Simulation summary

La2ZnFeO6 [C2/m, No. 12] by r2SCAN -> theoretical lowest direct bandgap 0.80 eV
NiGaGe [F-43m, No. 216], (110) surface plane, spin-unpolarized by r2SCAN -> γ_surf 1.23 J/m^2
AuIrSe4 [P2/m, No. 10] by r2SCAN -> compression modulus 54 GPa
Bi2In2S5 [P-3m1, No. 164], (0001) surface plane by r2SCAN+rVV10 -> WF 4.93 eV